Calculated properties

## •N≡Si2Ga dangling bond with an added F, near the interface of Si3N4 on polar-face Al0.25Ga0.75N, 1.1 Å into the amorphous Si3N4 from interface 1, the metal face, (0001), of Al0.25Ga0.75N against Si3N4
r²SCAN results
remark: one site in one model; the site was built around H, so may be tight; a lower structure may be missing; the passivant doesn't stay bonded at the defect; the defect moves or rebonds away from this site; not checked against measurements
passivation energy referenced to molecular F2 (negative = exothermic, EF at mid-gap of Al0.25Ga0.75N): -0.77 eV
passivation reaction energy (negative if exothermic) from HF, releasing 1/2 H2, Fermi level at mid-gap of Al0.25Ga0.75N: 2.05 eV

## an O dangling bond (backed by one Si) with added F near the interface of SiO2 on Si(001) (model 3), 5.4 Å into the amorphous SiO2 from interface 1
r²SCAN results
remark: one site in one model; the site was built around H, so may be tight; a lower structure may be missing; the passivant doesn't stay bonded at the defect; the defect moves or rebonds away from this site; not checked against measurements
passivation reaction energy ΔEr (products minus reactants, F2 molecules as the atom reservoir, EF at mid-gap of Si): -1.75 eV
passivation energy with HF, releasing 1/2 H2 (negative if exothermic, Fermi level at Si midgap): 1.06 eV